First-principles data

a (131)-oriented Ti2ZnGa3 surface (space group Cmmm) (outermost layer Ti2ZnGa3, subsurface Ti2ZnGa3) was studied in r²SCAN, where its outer atoms move out from slab middle (Ti) equals -0.13 Å and its outer atoms move out from slab middle (Zn) equals 0.17 Å.
Within HSE, vacancy-mediated B diffusion on the Ga sublattice in gallium phosphide (space group F-43m) (zinc-blende, -3 charge state) (remark: The lowest form's or the saddle's largest moves, in the smaller cell and then in HSE06, add up to over 0.8 Å, so HSE06's value is less sure) is found to have a migration barrier (in all three dimensions) of 3.34 eV and a top of the highest hop in which the guest moves of 3.34 eV.
Within r²SCAN, a (111)-oriented V7Ge surface (space group Pm-3) (outermost layer half a layer of V, subsurface 3 V) is found to have a surface energy of 2.71 J/m2.
Within r2SCAN with HSE06 band edges, Sr-site Pr (PrSr) in SrZn2O3 (space group Immm) (remark: 4f levels left out) is found to have a transition level above valence band (+1/0) of 2.97 eV and a transition level below conduction band (+1/0) of 0.01 eV.
Within HSE, a (101)-oriented Hg2SnSiP4 surface (space group I-4) (outermost layer half a layer of P, subsurface Hg, from the bulk band edges) is found to have an ionization energy of 5.92 eV.
Within r²SCAN, a (001)-oriented YFeSi surface (space group P4/nmm) (outermost layer Y, subsurface Si) is found to have a surface energy of 0.83 J/m2.
Within r²SCAN, a (010)-oriented YCuS2 surface (space group P2_12_12_1) (outermost layer S, subsurface S, from the bulk band edges) is found to have an ionization energy of 5.85 eV.
a (011)-oriented Ba2YbCu3O7 surface (space group Pmmm) (outermost layer half a layer of Ba, subsurface O) was studied in r²SCAN, where its work function equals 4.08 eV.
Within r²SCAN, a (001)-oriented Sr3CaCu4O8 surface (space group Pmmm) (outermost layer CuO, subsurface SrO, CuO, SrO, CuO and CaO, from the bulk band edges) is found to have an ionization energy of 6.04 eV.
Interstitial H (H_i) in NaAgZnF4 (space group Imma) was studied in r2SCAN with HSE06 band edges, where its unpaired electrons (charge +1) equals 0.00, its unpaired electrons (charge 0) equals 1 and its unpaired electrons (charge -1) equals 0.00.
a (100)-oriented Mg4Ag2In5 surface (space group P2/m) (outermost layer Mg, subsurface Mg and In) was studied in r²SCAN, where its work function equals 3.65 eV.
a (210)-oriented rock-salt strontium selenide surface (outermost layer SrSe, subsurface SrSe, from the bulk band edges) was studied in r2SCAN+rVV10, where its ionization energy equals 4.83 eV.
N on O's site in Mg3Al14O24 (space group Cm) (site 2a at 0.92 0 0.3) was studied in HSE, where its transition level above valence band (0/-1) equals 1.54 eV and its transition level below conduction band (0/-1) equals 4.89 eV.
Within DD-RSH-CAM, O vacancy in YScO3 (space group P63cm) (site 6c at 0.36 0 0.44) (remark: further charges may be stable) is found to have a transition level above valence band (+2/+1) of 4.30 eV, a transition level below conduction band (+2/+1) of 2.15 eV, a transition level above valence band (+1/0) of 5.28 eV and a transition level below conduction band (+1/0) of 1.17 eV.
Within r²SCAN, a neutral P monovacancy (VP) in barium zinc pyrophosphate (space group P-1) (2i, frac. coords. 0.29 0.69 0.9, μ_P at the P-rich limit) is found to have a formation energy of 11.44 eV.
Within r2SCAN+rVV10, Cu5SeS2 (space group I4/mmm) is found to have a theoretical layer band gap of 0.00 eV.
A Ge–vacancy defect pair (GeSi–VSi) in 4H-silicon carbide (space group P6_3mc) was studied in HSE (remark: Ge_Si–v_Si can rearrange into a lower defect; shallow levels aren't counted), where its lowest stable charge equals -3 e.
Antisite Se on the S sublattice (SeS) in Sr6SeS5 (space group C2/m) (Wyckoff position 4g (0, 0.33, 0), chemical potential limit giving the lowest defect formation energy) was studied in r2SCAN+rVV10 with HSE06 band edges, where its formation energy with Fermi level in mid gap equals 0.03 eV.
Within r2SCAN with HSE06 band edges, Na-site Mg (MgNa) in Na5Hf2F13 (space group C2/m) (Wyckoff position 4i (0.16, 0, 0.43), at the chemical potential limit that most favours the defect) (remark: further charges may be stable) is found to have a formation energy with Fermi level in mid gap of -1.52 eV.
LiSc2I6 (space group P-1) was studied in r2SCAN+rVV10, where its sizes of spin moments (with spin-orbit coupling, Sc) equals 0.34 μB.
a (211)-oriented type-I clathrate silicon surface (outermost layer half a layer of Si, subsurface half a layer of Si, half a layer of Si and Si) was studied in r²SCAN, where its filled surface states above valence top equals 0.65 eV, its empty surface states below conduction bottom equals 0.62 eV and its tensile surface stress averaged over directions equals -0.4 N/m.
Within r2SCAN+rVV10 with HSE06 band edges, Zr on Y's site in Y2MgSe4 (space group Fd-3m) (remark: further charges may be stable) is found to have a transition level above valence band (+1/0) of 1.72 eV and a transition level below conduction band (+1/0) of 0.45 eV.
Within r²SCAN, a neutral S monovacancy (VS) in BaCoOS (space group Cmcm) (μ_S at the S-rich limit) is found to have a unrelaxed formation energy of 4.30 eV and a change of net moment of 0.0 μB.
Within r2SCAN+rVV10 with HSE06 band edges, Al on Mg's site in MgZnSe2 (space group P-4m2) (remark: further charges may be stable) is found to have a transition level above valence band (+1/0) of 2.90 eV and a transition level below conduction band (+1/0) of 0.04 eV.